Simulation summary

| Compound | Symmetry | Method | Remark | Result |
|---|---|---|---|---|
| BiGaO3 | Cm | r2SCAN shifted to the HSE06 gap+SOC | - | refractive index at long wavelengths 2.26; electronic permittivity 5.11; refractive index at 589 nm 2.35; birefringence at long wavelengths 0.159; birefringence at 589 nm 0.192; Abbe number 19 |
| Ba2HoTaO6 | Fm-3m | r2SCAN shifted to the HSE06 gap | 4f levels left out | refractive index at long wavelengths 2.01; electronic permittivity 4.05; refractive index at 589 nm 2.05; Abbe number 37; onset of direct absorption at 1 per μm 5.21 eV; theoretical onset above band gap 0.22 eV |